First-principles data

According to hybrid DFT (HSE06), a neutral vacancy on the Si sublattice in Tl2MnSiSe4 (space group I-42m, No. 121) (periodic cell with 32 atoms) (remark: not the ground state; doubtful) has a calculated widest gap near the Fermi level of 0.348 eV.

At the PET-MAD-S 1.6 (machine-learned potential) level, a WZnAl2(100) slab (space group I-4m2, No. 119) (5.5 Å thin film) shows a surface energy of 2.39 J/m2.

At the RS-DDH level, ZrCl2Br2 (space group P2/c, No. 13) shows a calculated band gap of 4.94 eV.

At the rMS-RPBEl level, Sc substituting for Pt in orthorhombic PtSi (space group Pnma) (1 in 16) shows a substitution energy of 0.88 eV.